Calculated properties

Formula	Space group	System	Theory	Remark	Result
Fe5PtNi4	Pmmm	-	EAM (force field)	-	arithmetic mean of the Voigt and Reuss shear moduli 48.94 GPa; Young's modulus (Voigt–Reuss–Hill average) 132.3 GPa; polycrystalline Poisson's ratio ν (Hill average) 0.352; polycrystalline longitudinal sound velocity 4.579 km s⁻¹; vt (polycrystal) 2.190 km s⁻¹; θD^el 324.5 K
ordered GaSbSe0.5S0.5Te2	Imm2	-	PBEsol	-	average distance from S to its 6 nearest neighbors 2.901 Å
(11-20)-oriented ZrBeSi surface	P63/mmc	9.3 Å film	LDA	-	calculated band gap Eg 0.00 eV
KLaTi2O6	P4/mmm	Ca_K center, 1 in 4	LDA	-	substitutional energy -1.76 eV
NaBiS2	Fdd2	(100) surface, 8.1 Å film	PBE	-	IP 4.86 eV
Nb2WCN2	Amm2	(010) surface, 8.8 Å film	r2SCAN	-	E_vac − EF 4.26 eV
C15 YIr2	Fd-3m	Cu_Ir center, 1 in 16	PBEsol	-	substitutional energy 0.52 eV
(100)-oriented BaSrTiSnO6 surface	I-4	5.7 Å film	PBEsol	-	average nearest-neighbor distance 2.018 Å; film thickness (nucleus to nucleus) 4.806 Å; shortest interatomic distance d_min 1.753 Å
(110)-oriented ScTaGe4 surface	F222	6.7 Å film	PBE	-	E_vac − EF 4.41 eV
(110)-oriented chalcopyrite AgAlTe2 surface	-	13.2 Å film	PBEsol+D3(BJ)	-	IP 5.23 eV
ordered W0.5Mo0.5SSe	Cm	2D slab, 2 layers	PBE+D3(BJ)	doubtful	electron affinity (EA) 3.99 eV
NbMoS4	Cm	-	PBEsol	doubtful: it includes the strain energy of another functional's geometry	formation energy -1.12 eV/atom